DFT results

With DFT-r2SCAN, we obtain for orthorhombic Rh2NiSb2Te4 (#31) a density ρ of 8.11 g/cm3, a cohesive energy Ec of 3.69 eV/atom and a density of states at the Fermi energy of 0.484 per eV per atom.